Simulation summary

## CCCHCHCC* on Rh(100)
r²SCAN+rVV10//rev-vdW-DF2 results
remark: the same calculation in rev-vdW-DF2 missed its lab check
formation energy (reference species: CH4(g), H2(g)): 6.49 eV